c-Si, substitutional Sb atom neighboring a substitutional Pt atom, charge 0, spin 1/2, about Cs symmetry | r2SCAN on HSE06 geometries | total spin population on the Pt atoms: 0.22 electrons | total spin population on the Sb atoms: 0.01 electrons | total spin population on the Si atoms: 0.77 electrons